BEEF-vdW on rescaled rev-vdW-DF2 geometries gives outward diffusion of O at the Si-terminated tetragonal MoSi2(112) surface (the most weakly bound atom of an adsorbed layer of 4.8 O atoms/nm² (4 per cell), with the others left on the surface, from its most stable site up to 2.15 Å deep to that on the surface) (remark: not checked against measurements; a lower route may have been missed; not the effective barrier, as the route passes a lower minimum that would trap the atom) an energy of the saddle point relative to the starting site, without zero-point energy of 0.27 eV.

r2SCAN+rVV10 on rescaled rev-vdW-DF2 geometries gives outward O diffusion at the N-terminated (10-11) surface of ε-TaN (O_sub → O_ads between lowest-energy sites, starting depth ≤ 2.15 Å, weakest-bound of 8 adatoms per cell (9.5 nm⁻²), the rest coadsorbed) (remark: not checked against measurements; the layer reconstructs the surface, and other reconstructions may be lower; a whole plane shifted sideways, so it may depend on the slab's size; the highest saddle may be that of a move along the surface; the saddle leads to a state with a displaced host atom; not the effective barrier, as the route passes a lower minimum that would trap the atom) an energy of the saddle point relative to the starting site, without zero-point energy of 2.23 eV.

BEEF-vdW on rescaled rev-vdW-DF2 geometries predicts that inward diffusion of O at the TiN(100) surface (initial state: most stable subsurface site down to 2.15 Å, final state: most stable site 2.15–4.3 Å deep, moving atom: the most weakly adsorbed of 4 O per cell (5.6 nm⁻²), others remain adsorbed) (remark: not checked against measurements; a host atom moved far off its site; the saddle leads to a state with a displaced host atom; not the effective barrier, as the route passes a lower minimum that would trap the atom) has an energy of the saddle point relative to the starting site, without zero-point energy of 2.22 eV.

BEEF-vdW on rescaled rev-vdW-DF2 geometries predicts that inward diffusion of O at the Si-terminated NbSi2(10-12) surface (1.0 O atoms/nm², from its most stable site up to 2.15 Å deep to that 2.15 to 4.3 Å deep) (remark: not checked against measurements; a lower route may have been missed; not the effective barrier, as the route passes a lower minimum that would trap the atom) has an energy of the saddle point relative to the starting site, without zero-point energy of 1.49 eV.

r2SCAN+rVV10 on rescaled rev-vdW-DF2 geometries predicts that migration of the N atom from a deeper site toward the Si-terminated (021) surface of ZrSi2 (axes c < a < b, the most weakly bound atom of an adsorbed layer of 9.8 N atoms/nm² (6 per cell), with the others left on the surface, from its most stable site up to 2.58 Å deep to that on the surface) (remark: not checked against measurements; the layer reconstructs the surface, and other reconstructions may be lower; metastable, as a structure with one of the layer's atoms under the surface lies lower; not the effective barrier, as the route passes a lower minimum that would trap the atom) has an energy of the saddle point relative to the starting site, without zero-point energy of 0.37 eV.

r2SCAN+rVV10 on rescaled rev-vdW-DF2 geometries predicts that outward diffusion of P at the Ru(10-11) surface (1.5 P atoms/nm², from its most stable site 2.15 to 4.3 Å deep to that on the surface) (remark: not checked against measurements; metastable, as a structure with a displaced host atom lies over 1 eV lower; the saddle leads to a state with a displaced host atom; not the effective barrier, as the route passes a lower minimum that would trap the atom) has an energy of the saddle point relative to the starting site, without zero-point energy of 0.09 eV.

RPBE on rescaled rev-vdW-DF2 geometries predicts that migration of the S atom from a deeper site toward the Sc-terminated (010) surface of ScSi (axes c < a < b, 1.7 S atoms/nm², from its most stable site 2.15 to 4.3 Å deep to that up to 2.15 Å deep) (remark: not checked against measurements; metastable, as a structure with a displaced host atom lies over 1 eV lower; a whole plane shifted sideways, so it may depend on the slab's size; a lower route may have been missed; the saddle leads to a state with a displaced host atom; not the effective barrier, as the route passes a lower minimum that would trap the atom) has an energy of the saddle point relative to the starting site, without zero-point energy of 1.21 eV.

RPBE on rescaled rev-vdW-DF2 geometries predicts that inward diffusion of F at the Co/Si-terminated CoSi(100) surface (the most weakly bound atom of an adsorbed layer of 5.1 F atoms/nm² (4 per cell), with the others left on the surface, from its most stable site up to 2.15 Å deep to that 2.15 to 4.3 Å deep) (remark: not checked against measurements; the saddle leads to a state with a displaced host atom; not the effective barrier, as the route passes a lower minimum that would trap the atom) has an energy of the saddle point relative to the starting site, without zero-point energy of 1.31 eV.

rev-vdW-DF2 gives outward diffusion of O at the Al-terminated γ-TiAl(110) surface (indices of the four-atom cell, the most weakly bound atom of an adsorbed layer of 4.4 O atoms/nm² (3 per cell), with the others left on the surface, from its most stable site 2.15 to 5 Å deep to that up to 2.15 Å deep) (remark: not checked against measurements; the shallow and deep sites lie at nearly one depth; not the effective barrier, as the route passes a lower minimum that would trap the atom) an energy of the saddle point relative to the starting site, without zero-point energy of 0.97 eV.

r2SCAN+rVV10 on rescaled rev-vdW-DF2 geometries gives outward diffusion of O at the stepped Rh(211) surface (the most weakly bound atom of an adsorbed layer of 9.9 O atoms/nm² (7 per cell), with the others left on the surface, from its most stable site 2.15 to 4.3 Å deep to that up to 2.15 Å deep) (remark: not checked against measurements; the slab may have a lower magnetic state; a whole plane shifted sideways, so it may depend on the slab's size; a lower route may have been missed; not the effective barrier, as the route passes a lower minimum that would trap the atom) an energy of the saddle point relative to the starting site, without zero-point energy of 1.34 eV.

BEEF-vdW on rescaled rev-vdW-DF2 geometries gives outward hopping of atomic O at the Pd(111) facet (O_sub → O_ads between lowest-energy sites, starting depth ≤ 2.15 Å, weakest-bound of 9 adatoms per cell (15.1 nm⁻²), the rest coadsorbed) (remark: not checked against measurements; a host atom moved far off its site; metastable, as a structure with a displaced host atom lies over 1 eV lower; the highest saddle may be that of a move along the surface; the saddle leads to a state with a displaced host atom; not the effective barrier, as the route passes a lower minimum that would trap the atom) an energy of the saddle point relative to the starting site, without zero-point energy of 1.56 eV.